First-principles data

When zinc telluride (ZnTe) (F-43m) (tensile axis ∥ [100], all other σ$_{ij}$ = 0) is calculated with r²SCAN (remark: past the first instability in r2SCAN), the stiffness of the softest long-wavelength acoustic mode at a tensile strain of 30% is 0.7 GPa, the stiffness of the softest long-wavelength acoustic mode at a tensile strain of 32.5% is -2.9 GPa and the stiffness of the softest long-wavelength acoustic mode at a tensile strain of 37.5% is -11.0 GPa.